At the harmonic transition-state theory on optB88-vdW//rev-vdW-DF2 level, the Ru(CH3)Cl(CO)3* + H* → RuCl(CO)3* + CH4* step on the (0001) surface of Ru (remark: the same calculation in rev-vdW-DF2 missed its lab check on barriers; a much lower path may exist) shows a log10 of the forward rate constant in s⁻¹ (200 °C, per site at unit coverages) of -0.3, a log10 of the forward rate constant in s⁻¹ (300 °C, per site at unit coverages) of 2.1, a log10 of the forward rate constant in s⁻¹ (400 °C, per site at unit coverages) of 3.8 and a log10 of the backward rate constant in s⁻¹ (300 °C, per site at unit coverages) of -3.0.
According to harmonic transition-state theory on r²SCAN+rVV10//rev-vdW-DF2, the H-elimination step cyclo[C(CHCH)CHCHCHCH]* → cyclo[C(CCH)CHCHCHCH]* + H* on a CoAl(110) slab with Al/Co termination (remark: the same calculation in rev-vdW-DF2 missed its lab check on barriers; the slab's lower magnetic state isn't used) has a log10 of the forward rate constant in s⁻¹ (200 °C) of 8.1, a log10 of the forward rate constant in s⁻¹ (300 °C) of 9.0, a log10 of the forward rate constant in s⁻¹ (400 °C) of 9.6 and a log10 of the backward rate constant in s⁻¹ (300 °C, per site at unit coverages) of 2.5.
At the harmonic transition-state theory on rev-vdW-DF2 level, the reaction Al(MeCp)I* → Al(MeCp)* + I* on Al/Sc-terminated Al3Sc(111) (remark: this method missed its lab check on barriers; an adsorbate has partly split) shows a log10 of the forward rate constant in s⁻¹ (200 °C) of 11.8, a log10 of the forward rate constant in s⁻¹ (300 °C) of 11.9 and a log10 of the forward rate constant in s⁻¹ (400 °C) of 12.0.
At the harmonic transition-state theory on rev-vdW-DF2 level, the dissociation of Si2H6* into SiH3SiH2* and H* on Si-terminated hexagonal MoSi2(10-11) (remark: this method missed its lab check on barriers; the saddle is mainly another motion than the bond's breaking) shows a log10 of the forward rate constant in s⁻¹ (200 °C) of 9.5, a log10 of the forward rate constant in s⁻¹ (300 °C) of 10.0, a log10 of the forward rate constant in s⁻¹ (400 °C) of 10.2 and a log10 of the reaction probability per collision from the gas (300 °C) of -1.8.
At the harmonic transition-state theory on RPBE//rev-vdW-DF2 level, C5H6(ad) → C5H5(ad) + H(ad) on Al3Ta(110) (Al-terminated) shows a log10 of the forward rate constant in s⁻¹ (200 °C) of 8.0, a log10 of the forward rate constant in s⁻¹ (300 °C) of 9.0, a log10 of the forward rate constant in s⁻¹ (400 °C) of 9.8 and a log10 of the reaction probability per collision from the gas (300 °C) of -8.2.
According to harmonic transition-state theory on r²SCAN+rVV10//rev-vdW-DF2, the reaction Al(N(CH3)2)2(Cp)* → Al(N(CH3)2)(Cp)* + N(CH3)2* on Al-terminated Al3Ti(110) (remark: the same calculation in rev-vdW-DF2 missed its lab check on barriers) has a log10 of the forward rate constant in s⁻¹ (200 °C) of 8.5, a log10 of the forward rate constant in s⁻¹ (300 °C) of 9.3, a log10 of the forward rate constant in s⁻¹ (400 °C) of 9.9, a log10 of the backward rate constant in s⁻¹ (300 °C, per site at unit coverages) of 4.3 and a log10 of the reaction probability per collision from the gas (300 °C) of 0.0.
At the harmonic transition-state theory on RPBE//rev-vdW-DF2 level, transfer of CO from adsorbed Mo(CO) to the Mo(111) surface, leaving a Mo adatom shows a log10 of the forward rate constant in s⁻¹ (200 °C) of 10.7, a log10 of the forward rate constant in s⁻¹ (300 °C) of 11.0, a log10 of the forward rate constant in s⁻¹ (400 °C) of 11.2 and a log10 of the backward rate constant in s⁻¹ (300 °C, per site at unit coverages) of 8.9.
At the harmonic transition-state theory on optB88-vdW//rev-vdW-DF2 level, the bond-scission step acac(ad) → CH3C(O)CC(CH3)O(ad) + H(ad) on the Ir(211) facet (acac: acetylacetonate) (remark: the same calculation in rev-vdW-DF2 missed its lab check on barriers) shows a log10 of the forward rate constant in s⁻¹ (200 °C) of 8.1, a log10 of the forward rate constant in s⁻¹ (300 °C) of 9.1, a log10 of the forward rate constant in s⁻¹ (400 °C) of 9.7 and a log10 of the backward rate constant in s⁻¹ (300 °C, per site at unit coverages) of 4.9.
At the harmonic transition-state theory on rev-vdW-DF2 level, the dissociation of adsorbed CHNH to adsorbed CH and NH on N-terminated ε-TaN(10-11) (remark: this method missed its lab check on barriers) shows a log10 of the forward rate constant in s⁻¹ (200 °C) of -3.8, a log10 of the forward rate constant in s⁻¹ (300 °C) of -0.8, a log10 of the forward rate constant in s⁻¹ (400 °C) of 1.3 and a log10 of the backward rate constant in s⁻¹ (300 °C, per site at unit coverages) of -9.1.
According to harmonic transition-state theory on r²SCAN+rVV10//rev-vdW-DF2, the decomposition of chemisorbed or physisorbed SiHF3 to surface-bound SiHF2 and F on Co/Si-terminated CoSi(100) (remark: the same calculation in rev-vdW-DF2 missed its lab check on barriers; the slab's lower magnetic state isn't used) has a log10 of the forward rate constant in s⁻¹ (200 °C) of 6.5, a log10 of the forward rate constant in s⁻¹ (300 °C) of 7.5, a log10 of the forward rate constant in s⁻¹ (400 °C) of 8.2, a log10 of the backward rate constant in s⁻¹ (300 °C, per site at unit coverages) of 9.6 and a log10 of the reaction probability per collision from the gas (300 °C) of 0.0.
According to harmonic transition-state theory on RPBE//rev-vdW-DF2, the reaction Ni(CH2CCH2)(Cp)* → Ni(Cp)* + CH2CCH2* on Ni-terminated δ-Ni2Si(100) (axes b < a < c) has a log10 of the forward rate constant in s⁻¹ (200 °C) of 9.3, a log10 of the forward rate constant in s⁻¹ (300 °C) of 9.9, a log10 of the forward rate constant in s⁻¹ (400 °C) of 10.3 and a log10 of the backward rate constant in s⁻¹ (300 °C, per site at unit coverages) of 7.2.
According to harmonic transition-state theory on r²SCAN+rVV10//rev-vdW-DF2, C2H2* → 2 CH* on Co(0001) (remark: the same calculation in rev-vdW-DF2 missed its lab check on barriers) has a log10 of the forward rate constant in s⁻¹ (200 °C) of -3.4, a log10 of the forward rate constant in s⁻¹ (300 °C) of -0.5, a log10 of the forward rate constant in s⁻¹ (400 °C) of 1.6, a log10 of the backward rate constant in s⁻¹ (300 °C, per site at unit coverages) of 9.0 and a log10 of the reaction probability per collision from the gas (300 °C) of 0.0.